InGaZnO4 (amorphous), O atom (bonded to 1 Ga and 3 Zn; 2.71 Å from the defect) at an O vacancy (charge 0; the missing O was bonded to 1 In, 1 Ga and 2 Zn; nearest metals Ga at 1.5 Å, Zn at 1.7 Å, In at 2.3 Å, Zn at 2.6 Å and Zn at 3.3 Å)
functional: DFT (r2SCAN)
remark: such values missed their lab check; a learned potential made the glass
¹⁷O quadrupolar coupling constant C_Q: -2.19 MHz
EFG asymmetry parameter η: 0.81